First-principles data

compound & system & functional & remark & shortest nonbonded distance from adsorbate Cl to surface Ag [Å] & largest change in Si-Cl bond length on adsorption [Å] \\
\hline
SiCl4 adsorbed on bare Ag(111) & coverage 0.87 per nm², intact & r²SCAN+rVV10 & at best metastable, as a reacted form is lower in r2SCAN+rVV10 & 3.24 & 0.005 \\